Simulation summary

With LDA, we obtain for rhombohedral TaNbCN (R3m, #160) an a of 3.111 angstrom, a lattice parameter c of 15.29 angstrom, a mass density of 11.65 g cm⁻³ and an average nearest-neighbor distance of 2.171 angstrom.

With AM05, we obtain for tetragonal palladium indium arsenide Pd5InAs (P4/mmm, #123) (-1% (001) biaxial strain) a DOS within ~0.2 eV of E_F of 0.176 states/eV per atom.

Calculations on VTi3Si8 (Pmm2) with SCAN (remark: doubtful: it includes the strain energy of another functional's geometry) yield an enthalpy of formation of -0.45 eV per atom.

Calculations on orthorhombic perovskite scandium aluminate (+1.5% (010) biaxial strain) with PBEsol yield a longest center-to-vertex distance in the O coordination polyhedron of 2.346 angstrom and a strain perpendicular to the (010) plane of -1.337 %.

Calculations on orthorhombic SiC (silicon carbide) (Pmm2, #25) (+3% (100) biaxial strain) with PBEsol (remark: doubtful) yield an E(ε) − E(0) of 24.10 meV/atom.

Calculations on monoclinic GeSi2N4 (P21/m, #11) (ε_biax = +1.6% in the (001) plane, all other strains zero) with PBE+D3 yield a m_h* (harmonic average over directions) of 1.110 m_0.

Calculations on orthorhombic hafnium molybdenum titanium oxide HfMoTi2O8 (Cmm2, #35) with PBEsol yield a calculated energy gap of 0.00 eV.

With PBE, we obtain for a sheet of HfZrSnSe6 an enthalpy of formation of -0.96 eV per atom.

Calculations on tetragonal tantalum titanium oxide TaTiO4 (P-421m, #113) with PBEsol (remark: doubtful) yield a DOS within ~0.4 eV of E_F of 0.468 states/eV per atom and a spin polarization near E_F of 47.00 %.

With PBEsol, we obtain for monoclinic Sc4N3F3 (C2, #5) (+2% [100] uniaxial strain, lateral dimensions fixed) an average nearest-neighbor distance of 2.083 angstrom, a minimum first-shell coordination distance d_min of N of 2.043 angstrom and a longest center-to-vertex distance in the N coordination polyhedron of 2.294 angstrom.

Calculations on a sheet of tin vanadium oxide Sn3V2O8 (both in-plane lattice constants changed by +3.6%) with HSEsol yield an E_vac − E_CBM of 3.19 eV.

With PBE, we obtain for Mg2Cu5 (I4/mmm) (+3% biaxial strain in the (001) plane) a cell volume per atom of 14.3 Å3/atom.